Task: estimate the r2SCAN+rVV10 result for the reaction O-H* + HfCp2Cl2 → O-Hf(C5H5)Cl2* + CpH (HfCp2Cl2 = dichlorobis(cyclopentadienyl)hafnium) at a full inhibitor layer of (dimethylamino)trimethylsilane (bound by SiMe3(NMe2) + H* → SiC3H9* + C2H7N; 2.8 per nm²), less one molecule per cell, on amorphous SiO₂ with 4.1×10¹⁴ OH/cm² (surface cell area 1.45 nm²) (remark: one patch of a glass that a learned potential made; the slab has a lower form).
Answer: r‡(H–C) for the reacting atoms 1.34 Å, r‡(Hf–O) for the reacting atoms 2.18 Å, r‡(O–H) for the reacting atoms 1.29 Å, shortest reacting Hf–C bond distance in the transition-state structure, of 5 2.54 Å and longest of 5 reacting Hf–C distances in the TS geometry 3.53 Å

Q: What does r2SCAN+rVV10 give for the reaction O-H* + Ru(EtCp)2 → O-Ru(EtCp)* + EtCpH (Ru(EtCp)2 = bis(ethylcyclopentadienyl)ruthenium) at a full inhibitor layer of ethanol (bound by EtOH + OH* → C2H5O* + H2O; 5.9 per nm²), less one molecule per cell, on amorphous HfO₂ with 6.7×10¹⁴ OH/cm² (surface cell area 1.19 nm²) (remark: an unconfirmed saddle; one patch of a glass that a learned potential made)?
A: The r‡(H–C) for the reacting atoms is 1.10 Å, the r‡(Ru–O) for the reacting atoms is 3.22 Å, the r‡(O–H) for the reacting atoms is 2.13 Å, the shortest reacting Ru–C bond distance in the transition-state structure, of 5 is 2.17 Å and the longest of 5 reacting Ru–C distances in the TS geometry is 2.56 Å.

Task: estimate the r2SCAN+rVV10 result for the reaction N-H* + Ru(tmm)(CO)3 → N-Ru(CO)3(tmm·H)* (Ru(tmm)(CO)3 = tricarbonyl(trimethylenemethane)ruthenium) at a full inhibitor layer of 1,2,4-triazole (bound by triazole + NH2* → C2H2N3* + NH3; 3.4 per nm²), less one molecule per cell, on amorphous Si3N4 with 4.3 NH2 and 4.3 NH per nm² (1.16 nm² cell) (remark: one patch of a glass that a learned potential made; the slab has a lower form).
Answer: r‡(H–C) for the reacting atoms 1.40 Å, r‡(Ru–N) for the reacting atoms 2.35 Å, r‡(N–H) for the reacting atoms 1.29 Å and r‡(Ru–C) for the reacting atoms 3.27 Å